| formula | space group | system | theory | remark | result |
|---|---|---|---|---|---|
| monoclinic hafnium(IV) oxide | P2_1/c, #14 | B interstitial defect, overall spin moment 1 μB when the defect charge is -2, 0 μB when it is -3, metastable arrangement when it is -2 | HISS | one charge is never the lowest (negative U); such values missed their lab check | vertical emission energy if radiative (electron capture at charge -2) 0.40 eV; vertical photoionization energy (electron release from charge -3) 2.34 eV |
| reaction in water in which HO2⁻ oxidizes the Ge-H bond of Ge(SiH3)2F-H (a molecular model of SiGe) | - | reactants plus 3 explicit H2O, etchant conc. 1 M, multistep oxidative route | ωB97M-V/C-PCM//B3LYP-D4 | this method missed its lab check; the change with temperature is unreliable; probably too high, as this functional overestimates saddles with a long O-O bond; ωB97M-V's barriers for Ge and SiGe are far above those from measured etch rates | log10 of the Eyring rate per bond in s⁻¹ (80 °C, 1 mol/L of etchant) -4.2 |
| rhombohedral LaAlO3 | R-3c | H migration by the interstitial mechanism, path: the lowest for long-range travel, charge +1 | DFT-PBEsol | rough, as the host's stress is far from linear; a rival form or path lies close; an unconfirmed saddle; not checked against measurements | migration volume (positive if pressure raises the barrier) 0.7 Å³; slope of the migration barrier with tensile biaxial strain in the (001) plane -1 meV/%; slope of the migration barrier with tensile strain under uniaxial stress along [100] (minimum over orientations) -102 meV/%; slope of the migration barrier with tensile strain under uniaxial stress along [100] (maximum over orientations) 61 meV/% |
| PhSH adsorbed on Co(0001), with a full layer of H in fcc hollows | - | coverage 1.19 per nm², intact | r2SCAN+rVV10 | - | net Bader charge on the adsorbate 0.04 e; work function change on adsorption -0.20 eV; magnitude of the adsorbate's Hirshfeld spin moment 0.01 μB |
| the reaction CH3NHC* → CH3NC* + H* on Cu(111) | - | - | harmonic transition-state theory on rev-vdW-DF2 | this method missed its lab check on barriers | log10 of the forward rate constant in s⁻¹ (200 °C) -0.3; log10 of the forward rate constant in s⁻¹ (300 °C) 2.1; log10 of the forward rate constant in s⁻¹ (400 °C) 3.7; log10 of the backward rate constant in s⁻¹ (300 °C, per site at unit coverages) -0.3 |
| clean W(110) surface | - | reaction Hf(MeCp)2Me2 → HfC13H15* + H* + H* + CH3* (in which further bonds part too; Hf(MeCp)2Me2 = dimethylbis(methylcyclopentadienyl)hafnium), slab cell with a surface area of 1.13 nm² | r2SCAN+rVV10 | crowded by its periodic images; other bonds change too | Bader charge of the reacting C atom at the transition state -0.48 e; Bader charge of the reacting H atom at the transition state -0.18 e |
| layered hexagonal (held flat) AlN with Sc on 33.3% of the cation sites, with the dopants filling whole columns along c | - | stress-free, Al32Sc16N48 cell | r2SCAN+rVV10 | - | effective coordination number of Al 4.4; mean bond length of Al 1.973 Å; effective coordination number of Sc 4.9; mean bond length of Sc 2.105 Å; effective coordination number of N 4.5; mean bond length of N 2.013 Å |
| SrIrP | P213 | r2SCAN structure | DFT-r2SCAN | - | product ρλ of resistivity and mean free path (constant mean free path) 38.0 ×10⁻¹⁶ Ω m² |
| gas-phase dissociative electron attachment e⁻ + ZrCp(NH2)3 → Zr(NH2)3 + Cp⁻ | - | - | ωB97M-V//ωB97X-D3(BJ) | not checked against measurements | thermochemical threshold energy at 0 K 2.36 eV |
| SiIOC(CH3)(CHC(CH3)(O))* → acac* + SiI* on Ni/Si-terminated NiSi(111) | - | acac: acetylacetonate | optB88-vdW//rev-vdW-DF2 | the same calculation in rev-vdW-DF2 missed its lab check; the barrier may be too low, as DFT didn't follow the whole path | activation barrier from the adsorbed reactant 0.56 eV |
| W(N2) → W + N2 (gas phase) | - | - | B2GP-PLYP-D3(BJ)//ωB97X-D3(BJ) | not checked against measurements; includes a large, rough spin-orbit shift; a ground state's spin is unsure | bond dissociation energy at 0 K 0.73 eV |
| F/Si(100)-(2×1) (1 ML, one F per dimer atom) | - | C atom (bonded to 3 H and N; one of 2 alike) of intact adsorbed HNMe2, coverage = 0.85/nm2 | HSE06 ΔSCF on r2SCAN+rVV10 geometries | not checked against measurements | core-level C 1s binding-energy shift (relative to C bonded to 3 H and N in gaseous HNMe2) 0.44 eV |
| cod adsorbed on Al-terminated θ-CuAl2(001) | - | cod: 1,5-cyclooctadiene | optB88-vdW//rev-vdW-DF2 | the same calculation in rev-vdW-DF2 missed its lab check | adsorption energy (negative if bound) -1.37 eV; formation energy (against CH4(g) and H2(g)) 6.75 eV |
| a-InGaZnO4 cooled at a rate of 3 × 10¹² K/s | - | O atom (bonded to 3 In and 1 Ga at 1.88 to 2.31 Å), pristine, quenched model 2 | LAK on r2SCAN geometries | such values missed their lab check; a learned potential made the glass | quadrupole coupling C_Q of ¹⁷O -2.78 MHz |
| the gas-phase abstraction VCl4 + H → VCl3 + HCl | - | - | ωB97M-V//ωB97X-D3(BJ) | this method missed its lab check on activation energies | activation enthalpy at 298 K (from separated reactants, triplet path) 14.1 kJ/mol |
| monoclinic (P21/c) Hf0.5Zr0.5O2 with Dy on 12.5% of the cation sites and compensating vacancies on 3.12% of the O sites | - | stress-free, one quasi-random Hf14Zr14Dy4O62 cell | DFT-r2SCAN | not checked against measurements | energy relative to the polar Pca21 phase -28.4 meV per formula unit |
| cubic gallium(III) antimonide | - | substitutional Sn impurity at the Ga site, dopant-favourable growth limit, (Δμ_Sn, Δμ_Ga) = (-0.01, -0.42) eV with respect to the elements | r2SCAN+rVV10 with HSE06 band edges + a hydrogenic model with r2SCAN's band mass | an unsure finite-size correction; not checked against measurements | formation energy with Fermi level at valence band top (charge 0) 0.81 eV |
| cyclo[C(CH2CH3)CH2CH2CHCHCH](ads) on Mo(111) | - | - | optB88-vdW//rev-vdW-DF2 | the same calculation in rev-vdW-DF2 missed its lab check on binding energies | harmonic free energy of adsorption at 10 Pa (200 °C) -1.12 eV; harmonic free energy of adsorption at 10 Pa (300 °C) -0.82 eV; harmonic free energy of adsorption at 10 Pa (400 °C) -0.53 eV |
| gaseous GaMe | - | name: methylgallium | ωB97X-D3(BJ) | - | Ga-C distance 2.027 Å |
| 2H-tungsten(IV) selenide | P6_3/mmc, #194 | Ar interstitial defect, μi = μi(pure element) for every species | rev-vdW-DF2 with HSE06 band edges | a lower state may be missing; not converged with the cell's size; not checked against measurements | formation energy with Fermi level in mid gap 3.48 eV; most stable charge with Fermi level in mid gap 0.00 e |
| gas-phase dissociation Ta(NMe2)3⁺ → Ta(NMe2)2 + NMe2⁺ | - | - | ωB97M-V//ωB97X-D3(BJ) | not checked against measurements; a ground state's spin is unsure; the ion is taken intact, though it has a lower isomer | dissociation energy at 0 K 7.51 eV |
| the reaction C2H4* → CH2CH* + H* on Al/Co-terminated CoAl(110) | - | - | harmonic transition-state theory on optB88-vdW//rev-vdW-DF2 | the same calculation in rev-vdW-DF2 missed its lab check on barriers | log10 of the forward rate constant in s⁻¹ (200 °C) 10.7; log10 of the forward rate constant in s⁻¹ (300 °C) 11.1; log10 of the forward rate constant in s⁻¹ (400 °C) 11.5; log10 of the backward rate constant in s⁻¹ (300 °C, per site at unit coverages) 8.3; log10 of the reaction probability per collision from the gas (300 °C) 0.0 |
| HfSiO4 | I41/amd | Sb on Hf's site, in its lowest form at each charge | DFT-r2SCAN | not checked against measurements | lowest principal value of the elastic dipole (positive if it expands the crystal) (charge -1, Fermi level at the valence band top) 16.5 eV; middle principal value of the elastic dipole (positive if it expands the crystal) (charge -1, Fermi level at the valence band top) 16.5 eV; highest principal value of the elastic dipole (positive if it expands the crystal) (charge -1, Fermi level at the valence band top) 17.8 eV |
| α-quartz SiO2 | P3221 | Ge on Si's site next to a vacancy of O, charge +2, atom: O with 3 Si at 1.77 to 1.82 Å, 1.8 Å from the defect | r2SCAN ΔSCF | such values missed their lab check | final-state (screening) part of the O 1s shift (relative to the perfect crystal) -0.39 eV |